First-principles data

Within BEEF-vdW, monoclinic Sn2TiIn3O6 in C2/m (C2/m order with 67% unlike pairs) is found to have a net moment of 0.1 μB/atom.
rhombohedral VGaTi3Se8 in R3m was studied in PBEsol, where its net moment equals 0.2 μB/atom.
Ti2FePd9 in P4/mmm (+1.5% shear strain between [001] and [100]) was studied in HSE06, where its net moment equals 0.4 μB/atom.
cubic Sm3LaN4 in Pm-3m (-2.4% uniaxial strain along [110]) was studied in PBEsol, where its net moment equals 1.9 μB/atom.